Computed values

Li-Ag-Au compound LiAg3Au3 (Cmmm), (001) slab; DFT-r2SCAN; surface energy 1.02 J/m²